Computed values

1. monoclinic BeNO<sub>2</sub>P [Cc]: hybrid DFT (HSE06) calculated least direct gap 8.29 eV